Computed values

SbSeS [Cm] by rVV10 → CBM effective mass 0.21 m_0
Ca<sub>4</sub>BiTe<sub>2</sub>Br [I4/mmm], at a pressure of 1.5 GPa by DFT-LDA (remark: without LO-TO splitting) → highest-frequency Γ mode without LO–TO splitting 201 cm⁻¹
SrBaTi<sub>2</sub>N<sub>4</sub> [P4mm] by r2SCAN meta-GGA (remark: without LO-TO splitting) → highest-frequency Γ mode without LO–TO splitting 810 cm⁻¹
Ca<sub>2</sub>Cu<sub>2</sub>PAs [P-6m2] by r2SCAN meta-GGA → lowest zone-centre optic mode frequency (negative when imaginary) 91.55 cm⁻¹